[B3LYP-D4/C-PCM] aqueous-phase Si–N bond scission by H3PO4 + H3O⁺ in the SiCN model cluster Si(CH3)(OH)2-NHSiH3, 3 further explicit waters, etchant at 1 mol/L, its parts already together, associative path (remark: this method missed its lab check; ωB97M-V's Si-N barriers are far below those from measured etch rates): G(top) − G(bottom) at 25 °C for the two points that set the ωB97M-V barrier = 32.6 kJ/mol
[B3LYP-D4/C-PCM] Ge-O bond breaking by HF(aq) in GeO modeled as a Ge(OH)-OGeOH cluster, 3 further explicit waters, etchant at 1 mol/L, associative path (remark: this method missed its lab check; rough, as its top isn't a saddle): G(top) − G(bottom) at 25 °C for the two points that set the ωB97M-V barrier = 18.3 kJ/mol